Calculated properties

formula & symmetry & case & method & remark & result \\
\hline
tetragonal BaLaCuO$_{4}$ & I4mm & - & DFT (r2SCAN) & - & DOS near E$_{F}$ (about ±0.4 eV) 0.259 states/eV per atom \\
orthorhombic Y$_{2}$IrSi(010) slab & Amm2 & 6.2 Å film & DFT (PBEsol) & - & electron work function 3.66 eV \\
rhombohedral La$_{2}$FeAlO$_{6}$ & R$\bar{3}$ & neutral La-on-Fe antisite defect, 40-atom cell & DFT (r2SCAN) & not the ground state & net spin magnetisation per cell 15 μ_B; largest single-site spin moment (m$_{max}$) 4.023 μ_B \\
tetragonal Zn$_{4}$S$_{2}$SeTe & I$\bar{4}$ & - & GAM & - & calculated width of the largest electronic gap close to E$_{F}$ 1.776 eV; calculated E$_{gap}$ (HOMO-LUMO) 1.776 eV \\